formula, symmetry, theory, result
Mg₂Pt₅In, "Pbam, #55", DFT-r2SCAN, mean imaginary dielectric constant ε₂ due to interband transitions at wavelengths of 800 to 2500 nm 39
TlBi₃O₄I₂, "Amm2, #38", DFT-HSE06, theoretical minimum direct energy gap 2.98 eV; theoretical fundamental gap including spin–orbit effects 1.88 eV; theoretical min. direct gap (incl. SOC) 2.31 eV